We ran PBEsol on Hg3S2Se2Zn (No. 35) (remark: doubtful: two programs disagree under PBEsol) and found that its extinction coefficient at 589 nm is 0.985.
When HgSSnTe (No. 119) is calculated with r2SCAN (remark: doubtful: two programs disagree under PBEsol), the extinction coefficient at 589 nm is 3.172.